Computed values

We ran r2SCAN on an O atom (bonded to 1 In, 1 Ga and 1 Zn; 3.07 Å from the defect) at an O vacancy (charge 0; the missing O was bonded to 1 In, 1 Ga and 2 Zn; nearest metals Ga at 1.7 Å, In at 1.8 Å, Zn at 1.9 Å, Zn at 2.8 Å and Zn at 2.9 Å) in amorphous mixed oxide of indium, gallium and zinc in the atomic proportions 5:1:6 (remark: such values missed their lab check; a learned potential made the glass) and found that its quadrupole coupling C_Q of ¹⁷O is 4.51 MHz and its field-gradient asymmetry η is 0.21.
When WZ Al0.75Sc0.25N(0001) between (0001)-oriented cobalt plates with no voltage across them (film thickness 8 cation layers, ordered zigzag chains of the minor cation, hcp Co constrained to the film's in-plane lattice, abrupt junctions, one domain) is calculated with LDA on r2SCAN+rVV10 geometries (remark: the same calculation in HSE06 missed its lab check; an electrode reconstructed), the electron barrier (interface that the polarization points away from) is 1.65 eV, the electron barrier (interface that the polarization points toward) is 1.90 eV, the hole barrier (interface that the polarization points away from) is 1.90 eV and the hole barrier (interface that the polarization points toward) is 1.65 eV.
We ran r2SCAN with HSE06 band edges + a polaron self-interaction correction on S on O's site in MgO [Fm-3m] (remark: may be too deep; the host's gap may be too narrow) and found that its transition level above valence band (+1/0) is 1.17 eV and its transition level below conduction band (+1/0) is 5.37 eV.
When a substitutional N atom in the top layer of Cu(111) (optimized geometry has N off its nominal site) is calculated with RPBE on rescaled rev-vdW-DF2 geometries (remark: the same calculation in rev-vdW-DF2 missed its lab check on pure metals), the substitution energy (N taken from gaseous NH3 minus 3/2 H2, Cu returned to solid Cu) is 3.19 eV and the segregation energy (from the like site 4.1 Å deep, negative if this site is favored) is -0.57 eV.